First-principles data

| compound | space group | case | theory | remark | result |
|---|---|---|---|---|---|
| a-InGaZnO₄ | - | In atom (with a share of the trapped electrons; neighbours O at 2.13, 2.16 and 2.18 Å; nearest metal In at 2.80 Å; 3.43 Å from the defect) at interstitial H (charge -1; as a hydroxyl; nearest metals Zn at 2.2 Å, Ga at 2.4 Å, Ga at 2.6 Å, In at 2.7 Å and Ga at 3.1 Å) | LAK ΔSCF on r2SCAN geometries | not checked against measurements; a learned potential made the glass; the structure isn't a minimum in HSE06; metals trap two of the electrons, and in HSE06 such forms are almost never as stable as charge +1; includes a lasting rearrangement of the glass; without the cell's charged background, about 0.2 eV higher per unit of positive charge | In 3d core-level binding energy shift relative to the In average in the defect-free film 0.06 eV |
| pristine amorphous HfO₂ | - | reaction MoO2Cl2 → MoO2Cl* + Cl*, cell footprint 1.19 nm² | r2SCAN+rVV10 | not checked against measurements; one patch of a glass that a learned potential made; the path is probably at a poor site | ΔEr for forming the adsorbed products from the non-interacting reactants -2.87 eV |
| the reaction SiH3* → SiH2* + H* on Si/Ti-terminated Ti5Si3(0001) | - | - | rev-vdW-DF2 | this method missed its lab check; the program warned about an electronic state | barrier height from the adsorbed reactant to the transition state 0.56 eV |
| ordered Hf₀.₅Zr₀.₅O₂ | Pc | Ge_Hf, polar orthorhombic phase, Hf and Zr in alternate (001) planes, charge +1, spin 1/2, about C1 symmetry, nucleus: O with 2 Hf at 2.01 to 2.24 Å and 1 Zr at 2.15 Å, 2.76 Å from the atom with the most spin | DD-PBE0 on HSE06 geometries | - | ¹⁷O A_iso -7.42 MHz; b(¹⁷O) in A∥ = a + 2b -7.85 MHz; ¹⁷O quadrupolar coupling constant CQ 1.64 MHz; atomic spin population (Voronoi partitioning) 0.044 electrons |
| amorphous In-Ga-Zn oxide (In:Ga:Zn = 2:1:2) | - | In atom (bonded to 5 O; 2.50 Å from the defect) at interstitial H (charge +1; as a hydroxyl; nearest metals In at 2.5 Å, Ga at 2.7 Å, In at 2.7 Å, In at 2.9 Å and Ga at 2.9 Å) | HSE06 on r2SCAN geometries | such values missed their lab check, which had only other elements; a learned potential made the glass | ¹¹⁵In nuclear quadrupole coupling constant (C_Q) -320 MHz |
| ruthenium monoaluminide | Pm-3m | surface step with line direction [1-10] on the (110) plane, unreconstructed single-layer step, vicinal (4 4 -1) surface, terrace width 11.9 Å, second most stable edge termination in PBEsol at mid-range chemical potentials, lowest-coordinated atom Ru (CN 7), deficit of 0.5 Al atoms per period relative to bulk and terraces | PBEsol | rough, as it depends on the slab's thickness; such dipoles came out smaller than the few measured ones | dipole moment per step-edge period μ_step (positive for a work function decrease) -0.007 D |
| α-quartz SiO2(0001) with 9.7 F per nm² | - | etch step (*O)SiF3 + HCl(g) → *OH + SiClF3(g) (HCl breaking the last Si-O back bond; once the site has reacted with 1 HF), 1.44 nm² cell | rev-vdW-DF2//r2SCAN+rVV10 | r2SCAN+rVV10 missed its lab check on barriers; a higher saddle may lie on the way | Ea (from the adsorbed state) 1.54 eV; transition-state energy minus the sum of the isolated reactant energies 1.36 eV; backward barrier from the surface-bound products 1.42 eV; overall activation energy (maximum energy rise from any state to any later state, desorption included) 1.54 eV |
| bare Pt(111) substrate | - | ordered monolayer of the thiol C12H26S (R-SH → RS* + ½ H2, R = dodecyl), 5 molecules/nm², 1 per cell | optB88-vdW on rev-vdW-DF2 geometries | not checked against measurements; noisy by about 0.05 eV | WF of the uncoated surface 5.99 eV |